PET-OMat-S (machine-learned potential) predicts that CuScSeTe in R3m, No. 160 has an average volume per atom of 27 Å³/atom.
rVV10 gives Si6H22N2O6P2 in P21/c, No. 14 a heat of formation of -0.6 eV/atom.
MACE-MPA-0 (machine-learned potential) predicts that ScZrFeGe2 in C2/m, No. 12 (remark: without LO-TO splitting) has a highest phonon wavenumber at q = 0 (without LO–TO splitting) of 300 cm-1.
MACE-MPA-0 (machine-learned potential) gives InCr4NiSe8 in F-43m, No. 216 (remark: without LO-TO splitting) a highest phonon wavenumber at q = 0 (without LO–TO splitting) of 266 cm-1.
HSE06 hybrid DFT predicts that InAg2SnBi in C2/m, No. 12 has an average volume per atom of 25 Å³/atom.
PET-MAD-S 1.6 (machine-learned potential) predicts that Hf4ZrN4 in I4/m, No. 87 (remark: without LO-TO splitting) has a highest phonon wavenumber at q = 0 (without LO–TO splitting) of 532 cm-1.
HSE06 hybrid DFT gives SrLaVO4 in I4mm (remark: doubtful) a theoretical Eg of 0.9 eV.
SevenNet-0 (machine-learned potential) predicts that CaAg2GeO4 in I222, No. 23 has an average volume per atom of 15 Å³/atom.
OFR2 gives Pb2MgZnS4 in Pmmm, No. 47 an average DOS within approximately ±0.2 eV of the Fermi level of 0.137 states/eV per atom.
r2SCAN meta-GGA gives FeCo3Ni4 in Immm, No. 71 (constrained to the FePt3Ni4 lattice) an average nearest-neighbor distance ⟨dNN⟩ of 2.568 angstrom and an average nearest-neighbor distance at the 12-coordinate Co site of 2.627 angstrom.
AM05 predicts that Na2LiAu3C6 in R32, No. 155 (remark: doubtful: it includes the strain energy of another functional's geometry) has a heat of formation of 0.3 eV/atom.
r2SCAN+D3(BJ)-ATM+SOC gives In5N3As2 in C2, No. 5 an average volume per atom of 20 Å³/atom.
DFT-LDA gives In3AlN3Sb in P3m1 an average DOS within approximately ±0.2 eV of the Fermi level of 0.207 states/eV per atom.
r2SCAN meta-GGA gives CdSc2Zr in P4/mmm, No. 123 ((001) plane strained biaxially by +2.25%, remaining dimensions unchanged) an average DOS within approximately ±0.2 eV of the Fermi level of 0.953 states/eV per atom, a mean magnitude of the group velocity on the Fermi surface of 2.434 10⁵ m/s, a strain energy per atom of 9.903 meV atom⁻¹ and a mean in-plane stress (negative in compression) of 3.264 GPa.
HSE12 gives Cs2SnCl2At2 in I4/mmm (at 0.5 GPa) a theoretical Eg of 2.2 eV.
DFT (PBEsol) gives γ′-trinickel aluminide in Pm-3m, No. 221 an average volume per atom of 11 Å³/atom.
PBEsol+DMFT predicts that ZnV2S6 in C2/m, No. 12 has a maximum PM-phase persistent d-shell moment of 0.234 Bohr magnetons, an instantaneous d-shell moment (maximum over sites) of 1.778 Bohr magnetons and a quasiparticle mass enhancement 1/Z of 1.189.
MS-PBEl gives CdGaPTe in R3m, No. 160 an average DOS within approximately ±0.2 eV of the Fermi level of 0.052 states/eV per atom.
DFT (PBEsol) predicts that Cd2Mn2SeTe3 in P3m1 has a theoretical Eg of 0.2 eV.
rev-vdW-DF2 predicts that cinnabar (mercuric sulfide) (shear strain of +3% between the [1-100] and [11-20] directions) has a hole effective mass (harmonic mean over directions) of 0.974 m_e, a strain energy per atom of 0.990 meV atom⁻¹ and a shear component of the stress tensor of 0.437 GPa.
r2SCAN meta-GGA predicts that γ-TiAl in P4/mmm (+0.75% uniaxial strain along [110]) (remark: without LO-TO splitting) has a highest phonon wavenumber at q = 0 (without LO–TO splitting) of 316 cm-1.
r2SCAN meta-GGA gives LaAg7O12 in Im-3, No. 204 a crystal density of 7.418 g/cm³, an average nearest-neighbor distance ⟨dNN⟩ of 2.086 angstrom, an a-axis length of 7.863 angstrom and an average distance from the Ag site to the atoms in its nearest-neighbour shell of 2.086 angstrom.
PET-OMat-S (machine-learned potential) gives Ca5S4Se in C2/m, No. 12 (shear strain of +2.25% between the [001] and [010] directions) a strain energy per atom of 1.573 meV atom⁻¹ and a shear component of the stress tensor of 0.936 GPa.
DFT (PBEsol) predicts that TlTaF6 in R-3m, No. 166 has an onset of the high-absorption region (α ≥ 10/μm) of 5.785 eV, an optical reflectivity at a wavelength of 589 nm of 6.220 %, a refractive index at a wavelength of 589 nm of 1.665, an extinction coefficient k at 589 nm of 0.000, a refractive index at a wavelength of 193 nm of 2.339 and an extinction coefficient k at 193 nm of 0.208.